Crystal; Space group; System; lab value; Functional; Remark; Result
hexagonal Bi2 Sc6 Zn1; P-62m; (10-10) face, d_slab = 13.5 Å; -; GGA-PBEsol; -; specific surface energy 1.1 J/m2
ScZn2; P63/mmc; -; -; r2SCAN+SOC; -; N(E) within ~0.4 eV of EF 0.746 states/eV per atom
Rb3MnH5; I4/mcm; -; -; AM05; not the ground state; highest spin moment of any atom 4.124 μ_B
tetragonal Ag1 Al1 Mg2 Se4; I-42m; (100) face, d_slab = 14.9 Å; -; GGA-PBEsol; -; E_vac − E_VBM 5.9 eV
InGaPAs; R3m; neutral Ga vacancy (site 4 of 4), 48-atom cell; -; vdW-DF-C09; doubtful: the moment doesn't fit the electron count, so bands are partly filled on this k-mesh; "net spin magnetic moment per cell 0.766 μ_B; highest spin moment of any atom 0.273 μ_B"
hexagonal Li2 Nb1 Se4 V1; P-6m2; (11-20) face, d_slab = 3.4 Å; -; GGA-PBEsol; -; "average distance from each atom to its closest neighbor 2.488 Å; distance between the top and bottom atomic planes of the slab 2.245 Å; min. internuclear distance 2.419 Å"
tetragonal O4 Ti1 W1; I-4m2; N at the O position (next to 2 Ti and 1 W), dopant: N, 12.5%; -; HSE06; doubtful: the cells may differ in a second way, such as a distortion that only some of them made, so their differences needn't come from the stated change; N(E) within ~0.4 eV of EF 0.080 states/eV per atom
rhombohedral Co1 Ir1 Zr2; R-3m; neutral Ir vacancy, 32-site supercell, all Δμ = 0 relative to the elemental phases; -; vdW-DF-cx; doubtful: it includes the strain energy of another functional's geometry; defect formation enthalpy ΔHf 2.6 eV
tetragonal Al1 Mg2 Zn2; P4/mbm; (100) face, d_slab = 13.2 Å; -; GGA-PBEsol; -; N(E) within ~0.2 eV of EF 0.437 states/eV per atom
monoclinic Cu1 Ga2 Sc2; C2/m; neutral Cu vacancy, 30 atoms per supercell; -; MVS; -; N(E) within ~0.4 eV of EF 0.568 states/eV per atom
V3PdCu; I4mm; neutral Pd vacancy, 25-atom cell; -; r²SCAN; -; N(E) within ~0.4 eV of EF 0.878 states/eV per atom
A15 Mo3Pt; Pm-3n; -; -; HSE12s; -; N(E) within ~0.4 eV of EF 0.847 states/eV per atom
trigonal O6 Ti2 W1; P-31m; (10-10) face, d_slab = 17.2 Å; -; HSE06; -; theoretical band gap Eg 0.0 eV
tetragonal Ca1 Ge3; I4/mmm; (101) face, d_slab = 12.6 Å; -; vdW-DF3-opt1; -; N(E) within ~0.2 eV of EF 0.427 states/eV per atom
In2SiS2Se; P-1; sheet, 1 layer; -; HSE06; -; E_vac − E_VBM 5.4 eV
tetragonal In1 N7 Sc6; I4/mmm; -; -; GGA-PBEsol; -; theoretical HOMO-LUMO gap 0.000 eV
monoclinic B1 S2 Se3 Y6; C2/m; (010) face, d_slab = 11.7 Å; -; GGA-PBEsol; -; specific surface energy 1.0 J/m2
alpha-lithium magnesium nitride; F-43m; -; -; HSE06; -; heat of formation -0.7 eV/atom
orthorhombic Co8 Fe2 Mn1 Ni1; Cmm2; (010) face, d_slab = 5.2 Å; -; HSE12; doubtful; workfunction 4.0 eV
rhombohedral F6 K1 Rh1; R-3m; (11-20) face, d_slab = 7.5 Å; -; HSE06; -; theoretical band gap Eg 2.0 eV
ZnSiO3; Pnma; -; ZnSiO3 (phase not stated): formation enthalpy -1260 kJ/mol, or -2.612 eV/atom (298 K); SevenNet-0 (machine-learned potential); -; heat of formation -2.0 eV/atom
3C-silver; -; Fe at a substitutional site, 1/27 substitution; -; GGA-PBEsol; -; "a 4.041 Å; average distance from the dopant site to its 12 nearest neighbors 2.828 Å; volume change per atom -0.876 %"
rhombohedral Hf1 P2 Sc1; R-3m; (10-10) face, d_slab = 5.3 Å; -; HSE06; doubtful: it includes the strain energy of another functional's geometry; specific surface energy 2.1 J/m2
La2AuCu2; P4/mbm; neutral Cu vacancy, 30-atom cell; -; r²SCAN; -; N(E) within ~0.4 eV of EF 0.767 states/eV per atom
monoclinic Hf1 Sb1 Se4; C2/m; neutral Sb-on-Hf antisite defect, 36 atoms per supercell; -; rVV10; -; N(E) within ~0.4 eV of EF 0.460 states/eV per atom
hexagonal Co5 Cu1; P-6m2; -; -; HSE06; doubtful: the run may have ended in a false, metastable or unconverged electronic or spin state; "N(E) within ~0.2 eV of EF 0.276 states/eV per atom; spin polarization around the Fermi energy -18.71 %; highest spin moment of any atom 2.116 μ_B"
tetragonal Ge3 Pb1; P-4m2; -; -; GGA-PBEsol; -; "a 4.220 Å; c-axis lattice parameter 6.056 Å"
Co4Pt5Zn; P4/mmm; (110) surface, 3.8 Å film; -; r²SCAN; -; "average distance from each atom to its closest neighbor 2.559 Å; distance between the top and bottom atomic planes of the slab 2.393 Å; min. internuclear distance 2.528 Å"
Ti4Mo3; R-3m; -; -; GGA-PBEsol; -; lowest zone-centre optic mode frequency (negative when imaginary) 86.49 cm⁻¹
Fe6Co5Ni; P-3m1; -; -; SevenNet-l3i5 (machine-learned potential); -; lowest zone-centre optic mode frequency (negative when imaginary) 70.00 cm⁻¹
tetragonal Ga2 Ti2 Y1; I4/mmm; (100) face, d_slab = 6.0 Å; -; HISS; doubtful: the cells may be in different spin or electronic states, so their differences needn't come from the stated change; "N(E) within ~0.2 eV of EF 0.453 states/eV per atom; spin polarization around the Fermi energy -20.22 %"
Mg3HfIn4; C2/m; Zn substituting for Mg (next to 4 Hf and 8 In), 1 in 12; -; MACE-MPA-0 (machine-learned potential); -; substitution energy 0.1 eV